With DFT (r2SCAN), we obtain for PrPtGa (Pnma) an enthalpy of formation of -1.10 eV per atom.
With DFT (r2SCAN), we obtain for Ti3Co5 (Cmmm) an enthalpy of formation of -0.28 eV per atom.